Computed values

GGA-PBEsol run on CdSb2 in P-3m1, (0001) surface, 11.0 Å film finished: surface energy = 0.92 J m⁻²